Formula; Symmetry; System; Method; Remark; Common logarithm of the equilibrium F-to-host atom ratio in solid solution at 100 °C; Common logarithm of the equilibrium F-to-host atom ratio in solid solution at 400 °C; Common logarithm of the equilibrium F-to-host atom ratio in solid solution at 800 °C
TaB2; P6/mmm; interstitial F, under 1 bar of F2, if no compound forms; r2SCAN; "not checked against measurements; the real crystal is probably full of vacancies, unlike this ideal one"; -49.1; -29.3; -20.0
hexagonal Ta2AlC; P6_3/mmc; F_{i} center, P_HF = P_H2 = 1 bar, solid solution only, compounds not considered; PBEsol on rescaled r²SCAN geometries; not checked against measurements; -12.5; -9.1; -7.3
Au; Fm-3m; F trapped at a vacancy, vacancies in equilibrium, under 1 bar of F2, if no compound forms; r2SCAN; "not checked against measurements; it has a very soft mode at the vacancy, so its vibrations are rough; beyond the dilute limit, so only a formal value"; 12.8; 6.1; 3.1
HfC; Fm-3m; interstitial F, F takes a site of C and pushes that atom out, under 1 bar of F2, if no compound forms; r2SCAN; not checked against measurements; -5.3; -4.3; -3.8